DFT results

compound & case & theory & remark & initial-state Ga 1s binding-energy shift (relative to its element's mean in the defect-free film) [eV] & initial-state Ga 1s binding-energy shift (relative to the same atom without the defect) [eV] \\
\hline
reduced-density amorphous InGaZnO4 (ρ = 4.75 g cm⁻³) & Ga atom (bonded to 4 O; 3.52 Å from the defect) at interstitial H (charge -1; as a hydroxyl; nearest metals Zn at 2.6 Å, In at 2.7 Å, Ga at 2.7 Å, Zn at 2.8 Å and Ga at 2.9 Å) & DFT-r2SCAN & not checked against measurements; a learned potential made the glass; metals trap two of the electrons, and in HSE06 such forms are almost never as stable as charge +1; includes a lasting rearrangement of the glass; without the cell's charged background, about 0.2 eV higher per unit of positive charge; with the core hole its sign may differ & 0.04 & -0.35 \\